First-principles data

monoclinic LiCaAlN2 in P21/c, In(Ca), 1 out of 8; r2SCAN+D3(BJ)-ATM; net spin moment of the cell: 1 μB; largest spin moment on one atom: 0.154 μB